First-principles data

- diamond cubic Si (Fd-3m), N on Si's site next to Se on Si's site, charge 0, spin 1/2, about C3v symmetry, nucleus: Se with 3 Si at 2.42 to 2.43 Å, part of the defect, 2.42 Å from the atom with the most spin: HSE (remark: the cell is far too small for this state; sensitive to the k-mesh; the isotropic part lacks core polarization; in a test radical the isotropic part was over 25% off the all-electron value) isotropic ⁷⁷Se hyperfine coupling a 724 MHz, axial ⁷⁷Se hyperfine coupling b (A∥ = a + 2b) 9.09 MHz